Calculated properties

With DFT (PBEsol), we obtain for the ledge along [001] on the (110)-oriented surface of WSi2 (C11b structure, unreconstructed, one layer high, from the vicinal (310) surface with terraces 4.5 Å wide) (remark: the same calculation in r2SCAN+rVV10 missed its lab check) a step formation energy per period of 1363 meV and a step formation energy per length of 174.3 meV/Å.
Calculations on the ledge along [001] on the (110)-oriented surface of cubic AlNi (Pm-3m) (unreconstructed, one layer high, from the vicinal (430) surface with terraces 14.2 Å wide, lowest-energy edge termination in PBEsol at midway chemical potentials, whose least coordinated atom is Al with 8 neighbours, with 0.5 more Al atoms per period than the crystal and its terraces would have) with RPBE on rescaled PBEsol geometries (remark: the same calculation in r2SCAN+rVV10 missed its lab check) yield a step formation energy per period (chemical potentials midway between the pure elements' limits) of 307 meV, a step formation energy per length (chemical potentials midway between the pure elements' limits) of 105.2 meV/Å, a step formation energy per period (Ni-rich, at pure Ni's chemical potential) of 629 meV and a step formation energy per period (Al-rich, at pure Al's chemical potential) of -15 meV.
Calculations on the step along [011] on the Al-terminated (100) surface of cubic AlRu (Pm-3m) (unreconstructed, one layer high, from the vicinal (3 -1 1) surface with terraces 6.3 Å wide, third lowest-energy edge termination in PBEsol at midway chemical potentials, whose least coordinated atom is Al with 7 neighbours, with 1 fewer Al atom per period than the crystal and its terraces would have) with DFT (PBEsol) (remark: the same calculation in r2SCAN+rVV10 missed its lab check) yield a step formation energy per period (chemical potentials midway between the pure elements' limits) of 2390 meV, a step formation energy per length (chemical potentials midway between the pure elements' limits) of 567.6 meV/Å, a step formation energy per period (Ru-rich, at pure Ru's chemical potential) of 1776 meV and a step formation energy per period (Al-rich, at pure Al's chemical potential) of 3004 meV.
Calculations on the ledge along [1-11] on the (110)-oriented surface of cubic Ta (Im-3m) (unreconstructed, one layer high, from the vicinal (5 4 -1) surface with terraces 12.1 Å wide) with DFT (PBEsol) (remark: the same calculation in r2SCAN+rVV10 missed its lab check) yield a step formation energy per period of 513 meV and a step formation energy per length of 180.5 meV/Å.